- intermediate of the gas-phase ligand exchange Ni(EtCp)2 + AlCl3 → Ni(EtCp)Cl + Al(EtCp)Cl2, triplet, with both the old and the new bonds: ωB97X-D3(BJ) aluminum–carbon distance for the bond that the reaction forms 2.04 Å, MBO(Al–C) for the bond formed during the reaction 0.94
- the gas-phase protolysis Al(C2H5)(NH2)2 + NH3 → Al(NH2)3 + C2H6: ωB97X-D3(BJ) length of the first reactant's aluminum–carbon bond undergoing reaction 1.95 Å, Mayer bond order (MBO) of the reactive Al–C bond in the first reactant 1.04, first reactant's Hirshfeld charge on aluminum 0.57 e, length of the reacting H–N bond in the second reactant 1.01 Å, H–N Mayer bond order in the second reactant (reacting bond) 1.00
- the reactant complex of the gas-phase protolysis Al(CH3)2(OH) + H2O → Al(CH3)(OH)2 + CH4, singlet: ωB97X-D3(BJ) Al–C distance (bond broken in the reaction) 1.96 Å, Mayer bond index of the Al-C bond that the reaction cleaves 1.05, H–O distance (bond broken in the reaction) 0.97 Å, Mayer bond index of the H-O bond that the reaction cleaves 0.95, aluminum–oxygen distance for the bond that the reaction forms 2.03 Å, MBO(Al–O) for the bond formed during the reaction 0.46
- reactant complex of the gas-phase ligand exchange Rh(EtCp)(chd) + Al(CH3)3 → Rh(CH3)(chd) + Al(EtCp)(CH3)2, singlet; chd: 1,3-cyclohexadiene: ωB97X-D3(BJ) aluminum–carbon distance for the bond that the reaction forms 2.98 Å, MBO(Al–C) for the bond formed during the reaction 0.13
- reactant complex of the gas-phase ligand exchange AlH(CH3CH(CH3)O)(CH3) + AlH3 → AlH2(CH3CH(CH3)O) + AlH2(CH3), singlet: ωB97X-D3(BJ) aluminum–carbon distance for the bond that the reaction forms 4.06 Å, MBO(Al–C) for the bond formed during the reaction 0.00
- transition state for gas-phase ligand exchange between W(CH3)6 and AlH3 to give WH(CH3)5 and AlH2(CH3), singlet path, step 1 of 2: ωB97X-V aluminum–carbon distance for the bond that the reaction forms 2.61 Å, MBO(Al–C) for the bond formed during the reaction 0.19
- the transition state of the gas-phase protolysis Al(C2H5)2F + HF → Al(C2H5)F2 + C2H6, singlet path: ωB97X-D3(BJ) breaking Al–C bond length 2.04 Å, bond order (Mayer) of the Al–C bond undergoing cleavage 0.81, breaking H–F bond length 1.03 Å, bond order (Mayer) of the H–F bond undergoing cleavage 0.65, incipient Al–F bond distance 1.97 Å, Mayer bond order of the incipient Al···F bond 0.43